Simulation summary

Task: estimate the r²SCAN result for an O vacancy near the a-Al₂O₃/ZnO(112̄0) interface (2.3 Å into the ZnO from interface 1, total charge 0, reaction: the O vacancy + H2 → 2 H on its cations) (remark: one path at one site in one model; more than one step, with one saddle converged; only H's modes are counted; not checked against measurements).
Answer: zero-point vibrational energy (ZPVE) correction to the forward barrier height, with H -0.115 eV, zero-point correction to the forward migration or reaction barrier for ²H -0.081 eV, ΔZPE of the reverse barrier with hydrogen -0.054 eV, ΔZPE of the reverse barrier with deuterium -0.039 eV, zero-point energy of the products minus that of the reactants, with hydrogen -0.061 eV and zero-point vibrational energy (ZPVE) correction to the energy of reaction, deuterium case -0.043 eV

Q: What does r²SCAN give for an O vacancy near the interface of Al2O3 on GaN(0001) (2.7 Å into the amorphous Al2O3 from interface 1, the Ga face, (0001), of GaN against Al2O3, total charge +2, reaction: H in the O vacancy + H on a nearby anion → the vacancy + H2) (remark: one path at one site in one model; only H's modes are counted, with one too many at the saddle; not checked against measurements)?
A: The zero-point vibrational energy (ZPVE) correction to the forward barrier height, with H is -0.106 eV, the zero-point correction to the forward migration or reaction barrier for ²H is -0.075 eV, the ΔZPE of the reverse barrier with hydrogen is -0.060 eV, the ΔZPE of the reverse barrier with deuterium is -0.042 eV, the zero-point energy of the products minus that of the reactants, with hydrogen is -0.046 eV and the zero-point vibrational energy (ZPVE) correction to the energy of reaction, deuterium case is -0.032 eV.

Task: estimate the rev-vdW-DF2 result for the reaction Co(CH₂CHCH₂)(CO)₃* + O* → Co(CH₂CHCH)(CO)₃* + OH* on the Co(0001) surface.
Answer: zero-point energy contribution to the forward activation barrier -0.11 eV

Q: What does r²SCAN give for a regular Si-N bond near the interface of nitrided SiO₂ on the polar faces of 4H-SiC (0.3 Å into the amorphous SiO2 from interface 1, the Si face, (0001), of 4H-SiC against nitrided SiO2, total charge 0, reaction: among the atoms of Si-N + HCl, a step that breaks Si-C and Cl-H and forms Si-Cl, Si-C and N-H) (remark: one path at one site in one model; a more direct path may be much lower; more than one step, with one saddle converged; the reactants have a lower arrangement; only H's modes are counted; not checked against measurements)?
A: The zero-point vibrational energy (ZPVE) correction to the forward barrier height, with H is -0.060 eV, the zero-point correction to the forward migration or reaction barrier for ²H is -0.043 eV, the ΔZPE of the reverse barrier with hydrogen is -0.149 eV, the ΔZPE of the reverse barrier with deuterium is -0.105 eV, the zero-point energy of the products minus that of the reactants, with hydrogen is 0.089 eV and the zero-point vibrational energy (ZPVE) correction to the energy of reaction, deuterium case is 0.063 eV.

Task: estimate the rev-vdW-DF2 result for Ir(acac)3(ads) → Ir(CH₃C(O)CC(CH₃)O)(acac)2(ads) + H(ads) on Al-precovered Ir(111) (11.2 Al/nm²) (1.61 nm² cell, acac: acetylacetonate) (remark: the surface itself rearranges; the layer rearranges into a higher form than its reference, and a lower one may exist; the search may have missed a lower arrangement of the layer).
Answer: zero-point energy contribution to the forward activation barrier -0.21 eV

Task: estimate the r²SCAN result for a threefold-coordinated As with a dangling bond, bonded to one As, one Ga and one In, near the interface of Al₂O₃ on the As-terminated In₀.₅Ga₀.₅As(001) surface (1.3 Å into the In0.5Ga0.5As from interface 1, the upper As-terminated (001) face of In0.5Ga0.5As against Al2O3, total charge 0, reaction: As-H + NH3 → As-NH2 + H2) (remark: one path at one site in one model; may include a change elsewhere in the stack; only H's modes are counted, with one too many at the saddle; not checked against measurements).
Answer: zero-point vibrational energy (ZPVE) correction to the forward barrier height, with H -0.058 eV, zero-point correction to the forward migration or reaction barrier for ²H -0.041 eV, ΔZPE of the reverse barrier with hydrogen 0.109 eV, ΔZPE of the reverse barrier with deuterium 0.077 eV, zero-point energy of the products minus that of the reactants, with hydrogen -0.166 eV and zero-point vibrational energy (ZPVE) correction to the energy of reaction, deuterium case -0.118 eV

Task: estimate the r²SCAN result for an interfacial Si dangling bond with two Si and one Ge neighbours at HfO₂/SiO₂ on Si₀.₅Ge₀.₅(001) coherently strained to Si (0.6 Å into the Si0.5Ge0.5 from interface 4, the lower (001) face of Si0.5Ge0.5 against SiO2, total charge +1, reaction: Si-H + H in a bond of the channel → bare Si + H2) (remark: one path at one site in one model; a lower spin state wasn't relaxed; only H's modes are counted; the same calculation in HSE06 missed its lab check).
Answer: zero-point vibrational energy (ZPVE) correction to the forward barrier height, with H -0.076 eV, zero-point correction to the forward migration or reaction barrier for ²H -0.054 eV, ΔZPE of the reverse barrier with hydrogen -0.031 eV, ΔZPE of the reverse barrier with deuterium -0.022 eV, zero-point energy of the products minus that of the reactants, with hydrogen -0.045 eV and zero-point vibrational energy (ZPVE) correction to the energy of reaction, deuterium case -0.032 eV

Task: estimate the r²SCAN result for a near-interface Ga dangling bond with three N back-bonds at SiO₂ on both polar faces of GaN (0.7 Å into the GaN from interface 1, the Ga face, (0001), of GaN against SiO2, total charge 0, reaction: among the atoms of Ga-H + HF, a step that breaks Ga-H and F-H and forms Ga-F, Ga-H and H-H) (remark: one path at one site in one model; a more direct path may be much lower; an end point may not be fully relaxed; the path dips below its start; the path dips below its end; r2SCAN's zero-point terms may not suit the hybrids; only H's modes are counted, with one too many at the saddle; not checked against measurements).
Answer: zero-point vibrational energy (ZPVE) correction to the forward barrier height, with H -0.023 eV, zero-point correction to the forward migration or reaction barrier for ²H -0.017 eV, ΔZPE of the reverse barrier with hydrogen 0.010 eV, ΔZPE of the reverse barrier with deuterium 0.007 eV, zero-point energy of the products minus that of the reactants, with hydrogen -0.033 eV and zero-point vibrational energy (ZPVE) correction to the energy of reaction, deuterium case -0.023 eV

Task: estimate the r²SCAN result for a Ge DB backed by three Ge atoms near the Ge(001)/GeO₂ interface (0.9 Å into the Ge from interface 1, total charge 0, reaction: Ge-H → bare Ge + H in a nearby bond) (remark: one path at one site in one model; only H's modes are counted; not checked against measurements).
Answer: zero-point vibrational energy (ZPVE) correction to the forward barrier height, with H -0.060 eV, zero-point correction to the forward migration or reaction barrier for ²H -0.042 eV, ΔZPE of the reverse barrier with hydrogen -0.042 eV, ΔZPE of the reverse barrier with deuterium -0.030 eV, zero-point energy of the products minus that of the reactants, with hydrogen -0.018 eV and zero-point vibrational energy (ZPVE) correction to the energy of reaction, deuterium case -0.013 eV

Q: What does r²SCAN give for a silicon dangling bond back-bonded to three oxygen atoms near the interface of SiO₂ with Si₀.₇₅Ge₀.₂₅(110) coherently strained to Si (4.3 Å into the amorphous SiO2 from interface 2, total charge 0, reaction: Si-H + HF → Si-F + H2) (remark: one path at one site in one model; the products have a lower arrangement; only H's modes are counted; not checked against measurements)?
A: The zero-point vibrational energy (ZPVE) correction to the forward barrier height, with H is -0.132 eV, the zero-point correction to the forward migration or reaction barrier for ²H is -0.093 eV, the ΔZPE of the reverse barrier with hydrogen is 0.031 eV, the ΔZPE of the reverse barrier with deuterium is 0.022 eV, the zero-point energy of the products minus that of the reactants, with hydrogen is -0.163 eV and the zero-point vibrational energy (ZPVE) correction to the energy of reaction, deuterium case is -0.115 eV.

Q: What does r²SCAN+rVV10 give for near-interface V_O, amorphous SiO₂ on 1L MoS₂ (4.5 Å into the amorphous SiO2 from interface 1, total charge 0, reaction: Si-Si + H2O → Si-OH + H-Si) (remark: one path at one site in one model; may include a change elsewhere in the stack; the reactants have a lower arrangement; the products have a lower arrangement; only H's modes are counted; not checked against measurements)?
A: The zero-point vibrational energy (ZPVE) correction to the forward barrier height, with H is -0.153 eV, the zero-point correction to the forward migration or reaction barrier for ²H is -0.108 eV, the ΔZPE of the reverse barrier with hydrogen is -0.095 eV, the ΔZPE of the reverse barrier with deuterium is -0.067 eV, the zero-point energy of the products minus that of the reactants, with hydrogen is -0.058 eV and the zero-point vibrational energy (ZPVE) correction to the energy of reaction, deuterium case is -0.041 eV.

Task: estimate the r²SCAN result for a Si dangling bond (backed by two O and one Si) near the interface of SiO2 on Si(111) (1.4 Å into the amorphous SiO2 from interface 1, total charge 0, reaction: Si-H + H2O → Si-OH + H2) (remark: one path at one site in one model; only H's modes are counted; not checked against measurements).
Answer: zero-point vibrational energy (ZPVE) correction to the forward barrier height, with H -0.147 eV, zero-point correction to the forward migration or reaction barrier for ²H -0.104 eV, ΔZPE of the reverse barrier with hydrogen -0.006 eV, ΔZPE of the reverse barrier with deuterium -0.004 eV, zero-point energy of the products minus that of the reactants, with hydrogen -0.141 eV and zero-point vibrational energy (ZPVE) correction to the energy of reaction, deuterium case -0.100 eV

Q: What does r²SCAN give for a threefold-coordinated Ge with two Si and one Ge neighbours and an unpaired dangling bond, near SiO₂ on relaxed Si₀.₂₅Ge₀.₇₅(001) (0.9 Å into the Si0.25Ge0.75 from interface 1, total charge 0, reaction: Ge• + H2O → Ge-OH + H) (remark: one path at one site in one model; the released atom ends up bonded, not free; the products have a lower arrangement; only H's modes are counted; not checked against measurements)?
A: The zero-point vibrational energy (ZPVE) correction to the forward barrier height, with H is -0.221 eV, the zero-point correction to the forward migration or reaction barrier for ²H is -0.156 eV, the ΔZPE of the reverse barrier with hydrogen is -0.082 eV, the ΔZPE of the reverse barrier with deuterium is -0.058 eV, the zero-point energy of the products minus that of the reactants, with hydrogen is -0.139 eV and the zero-point vibrational energy (ZPVE) correction to the energy of reaction, deuterium case is -0.098 eV.

Task: estimate the r²SCAN result for V_O near the a-HfO₂/a-SiO₂ interface (0.3 Å into the amorphous SiO2 from interface 2, total charge +1, reaction: H in the O vacancy → the vacancy + H on a nearby anion) (remark: one path at one site in one model; the end is hardly a minimum; only H's modes are counted, with one too many at the saddle; not checked against measurements).
Answer: zero-point vibrational energy (ZPVE) correction to the forward barrier height, with H -0.064 eV, zero-point correction to the forward migration or reaction barrier for ²H -0.045 eV, ΔZPE of the reverse barrier with hydrogen -0.104 eV, ΔZPE of the reverse barrier with deuterium -0.074 eV, zero-point energy of the products minus that of the reactants, with hydrogen 0.040 eV and zero-point vibrational energy (ZPVE) correction to the energy of reaction, deuterium case 0.029 eV

Task: estimate the r²SCAN result for Si dangling bond back-bonded to two Si and one O near the Al₂O₃/Si(001) interface (0.6 Å into the Si from interface 1, the upper (001) face of Si against Al2O3, total charge -1, reaction: Si-H + H in a bond of the channel → bare Si + H2) (remark: one path at one site in one model; the bonds that change differ from those named; only H's modes are counted; the same calculation in HSE06 missed its lab check).
Answer: zero-point vibrational energy (ZPVE) correction to the forward barrier height, with H -0.153 eV, zero-point correction to the forward migration or reaction barrier for ²H -0.108 eV, ΔZPE of the reverse barrier with hydrogen -0.070 eV, ΔZPE of the reverse barrier with deuterium -0.050 eV, zero-point energy of the products minus that of the reactants, with hydrogen -0.082 eV and zero-point vibrational energy (ZPVE) correction to the energy of reaction, deuterium case -0.058 eV

Task: estimate the r²SCAN result for an O vacancy near the interface of Si4O5N2 on Si(001) (1.9 Å into the amorphous Si4O5N2 from interface 1, total charge 0, reaction: Si-Si + HF → Si-F + H-Si) (remark: one path at one site in one model; only H's modes are counted; not checked against measurements).
Answer: zero-point vibrational energy (ZPVE) correction to the forward barrier height, with H -0.103 eV, zero-point correction to the forward migration or reaction barrier for ²H -0.073 eV, ΔZPE of the reverse barrier with hydrogen -0.113 eV, ΔZPE of the reverse barrier with deuterium -0.080 eV, zero-point energy of the products minus that of the reactants, with hydrogen 0.010 eV and zero-point vibrational energy (ZPVE) correction to the energy of reaction, deuterium case 0.007 eV

Task: estimate the rev-vdW-DF2 result for the reaction Cu(P(CH3)3)(Cp)* + O* → Cu(cyclo[CCHCHCHCH])(P(CH3)3)* + OH* on Cu(111).
Answer: zero-point energy contribution to the forward activation barrier -0.14 eV